Q: What does DFT (r2SCAN) give for NiAl3 (Pnma)?
A: The electron–phonon coupling constant times mean square phonon energy (r2SCAN, including any spin–orbit correction) is 255 meV² and the logarithmic average phonon frequency ω_log in r2SCAN, including any spin-orbit correction is 23.8 meV.

Task: estimate the DD-r²SCANH with spin-orbit coupling result for BaZnAsF (P4/nmm).
Answer: calculated E_g 1.2 eV

Q: What does r²SCAN+DMFT at 600 K with a fixed double counting, paramagnetic, with an assumed rate for phonons give for ZrMn6Ge6 (P6/mmm)?
A: The electrical resistivity at 600 K from dynamical mean-field theory is 156 μΩ·cm and the S(600 K) from paramagnetic DMFT is -4 μV K⁻¹.

Q: What does strained cells' stresses (r²SCAN) give for BeP2 (C2/c)?
A: The longitudinal (P-wave) modulus fed into AMSET is 198 GPa.

Task: estimate the strained cells' levels (r²SCAN, without spin-orbit coupling) result for ordered Sc2Se0.5S2.5 (Cm) (temperature: 600, bands: hse06, carriers: electrons, doping: 19).
Answer: electron DP constant 3.2 eV

Task: estimate the DFT (r2SCAN) result for BaBS3 (P1).
Answer: E_f -1.3 eV/atom

Task: estimate the r²SCAN with independent particles and HSE06's gap, where absorption reaches 1 per μm result for chalcopyrite CuAlS2 (gap: HSE06, wavelength: 589, thickness: 500).
Answer: photon energy at which the absorption coefficient reaches 1 μm⁻¹ 3.39 eV

Task: estimate the Meep, on r²SCAN result for Sc4FeAl3 (Im-3m).
Answer: extinction ratio of the wire grid at 193 nm 21.2 dB and pass-axis transmittance of the wire grid at 193 nm 29 %